Task: estimate the r2SCAN-L result for tetragonal TiGaAl2 (I4/mmm).
Answer: mean density of states in a window of roughly ±0.2 eV centred on EF 0.396 states/eV per atom and average Fermi velocity 5.215 10⁵ m/s

Task: estimate the r2SCAN result for orthorhombic ZrSn3O8 (Immm).
Answer: computed bandgap energy 2.48 eV